First-principles data

Bi4 O11 Ta2 [P$\bar{1}$, no. 2]
functional: r2SCAN
highest polar longitudinal frequency: 871 cm-1

Pd1 S1 Sn1 [Pca2$_1$, no. 29]
functional: r2SCAN
highest polar longitudinal frequency: 318 cm-1

B1 Mn1 O4 Pb1 [Pnma, no. 62]
functional: r²SCAN+U and HSE06
highest polar longitudinal frequency: 1342 cm-1

Ba1 Cr2 O8 Pd1 [P$\bar{3}$, no. 147]
functional: r²SCAN and HSE06
highest polar longitudinal frequency: 972 cm-1

O4 Pr4 Se3 [Amm2, no. 38]
functional: r2SCAN
highest polar longitudinal frequency: 519 cm-1

Sr3Al3Ge2SbO14 [P321]
functional: r2SCAN
highest polar longitudinal frequency: 886 cm-1

gamma-Ti$_3$O$_5$ [C2/c, no. 15]
functional: PBEsol+U
highest polar longitudinal frequency: 827 cm-1

Sr2SnO4 [Cmce]
functional: r2SCAN
highest polar longitudinal frequency: 742 cm-1

In1 Mg2 N4 Nb1 [Pmn2$_1$, no. 31]
functional: r2SCAN
highest polar longitudinal frequency: 806 cm-1

C8H6CdClN3O3S [P2_1, #4]
functional: r²SCAN and r²SCAN+rVV10
highest polar longitudinal frequency: 3219 cm-1

Ga1 O6 Rh1 Zn3 [R3m, no. 160]
functional: r2SCAN
highest polar longitudinal frequency: 673 cm-1

GeSbSe [C2/m]
functional: r²SCAN and r²SCAN+rVV10
highest polar longitudinal frequency: 284 cm-1

Cd1 Cs1 La1 Te3 [Cmcm, no. 63]
functional: r²SCAN and r²SCAN+rVV10
highest polar longitudinal frequency: 167 cm-1

Cr1 Fe2 O24 P6 Ti3 [P1, no. 1]
functional: r²SCAN+U and PBEsol+U
highest polar longitudinal frequency: 1252 cm-1

Cl1 Dy1 O3 Se1 [Pnma, no. 62]
functional: r2SCAN
highest polar longitudinal frequency: 909 cm-1

Ag1 Ga1 Te4 Zn2 [I$\bar{4}$2m, no. 121]
functional: r²SCAN and r²SCAN+rVV10
highest polar longitudinal frequency: 220 cm-1

O2 Ru1 [P2$_1$/c, no. 14]
functional: PBEsol+U
highest polar longitudinal frequency: 735 cm-1

Al2 Se3 [Cc, no. 9]
functional: r²SCAN and r²SCAN+rVV10
highest polar longitudinal frequency: 441 cm-1

Gd3ONTe2 [Pnma]
functional: r²SCAN and PBEsol
highest polar longitudinal frequency: 600 cm-1

Ba1 N1 Nb1 O2 [P4mm, no. 99]
functional: r2SCAN
highest polar longitudinal frequency: 922 cm-1

chalcopyrite ZnSiN$_2$
functional: r2SCAN
highest polar longitudinal frequency: 1020 cm-1

Bi1 O3 Sr1 [R3, no. 146]
functional: r2SCAN
highest polar longitudinal frequency: 578 cm-1

Ba1 Ge1 O3 [P2$_1$2$_1$2$_1$, no. 19]
functional: r2SCAN
highest polar longitudinal frequency: 839 cm-1

Ba1 In1 O5 Ta1 [C2/c, no. 15]
functional: r2SCAN
highest polar longitudinal frequency: 737 cm-1

LiClO$_4$·H$_2$O [C2/c, no. 15]
functional: r2SCAN
highest polar longitudinal frequency: 3706 cm-1

Mg1 Mo2 O7 [P2$_1$/c, no. 14]
functional: r2SCAN
highest polar longitudinal frequency: 1032 cm-1

Ba4 Cl2 N4 W1 [P2$_1$/m, no. 11]
functional: r²SCAN and r²SCAN+rVV10
highest polar longitudinal frequency: 908 cm-1

Ba2 F2 S3 Sn1 [Pnma, no. 62]
functional: r2SCAN
highest polar longitudinal frequency: 420 cm-1

Ag3PdF7 [Cm]
functional: r2SCAN
highest polar longitudinal frequency: 578 cm-1

Ba1 Ge2 Sr3 [Pmc2$_1$, no. 26]
functional: r2SCAN
highest polar longitudinal frequency: 166 cm-1

As1 S2 [P2$_1$, no. 4]
functional: r²SCAN and r²SCAN+rVV10
highest polar longitudinal frequency: 493 cm-1

Sr4SbNTe [Cmcm]
functional: r²SCAN and r²SCAN+rVV10
highest polar longitudinal frequency: 387 cm-1